First-principles data

Mg2TiSiO6 (space group Cm) by AM05 => bulk modulus 112 GPa
MgAl2O4 (space group Fd-3m), on the lattice of MgRh2O4 by PBEsol => bulk modulus 97 GPa [observed: MgAl2O4 (spinel, Fd-3m): bulk modulus = 194 GPa (high-pressure structure study)]
Li3Mg5 (space group P3m1) by PET-OMat-S (machine-learned potential) => bulk modulus 25 GPa
NaCaP (space group P-62m) by PBEsol => bulk modulus 45 GPa